DFT results

monoclinic As3SbSn4Sr2 in Cm, monoclinic
functional: HSE06
energy of mixing ΔE_mix (reference states: SrSn2Sb2 and SrSn2As2, both in space group R-3m): 10.27 meV/atom